At the hybrid DFT (HSE06) level, an N atom (bonded to 1 H at 1.02 Å and 2 Si at 1.77 to 1.80 Å; 1.8 Å into the amorphous Si3N4 from the interface at the N face (000-1) of Al0.25Ga0.75N) in a stack of Si3N4/Al0.25Ga0.75N structure with polar interfaces (remark: one small model of the interface) shows an IAO-derived net atomic charge q(N) in the ground state of -1.00 e.